Computed values

Compound, Symmetry, Theory, Shear modulus μ [GPa], Young's modulus of elasticity [GPa], Poisson's ratio, Density [g/cc], Inverse volume compressibility [GPa], Universal anisotropy index (5G_V/GR + KV/KR − 6)
NiGaSi, P4/nmm, r²SCAN, 52.6, 141, 0.34, 6.28, 147, 0.27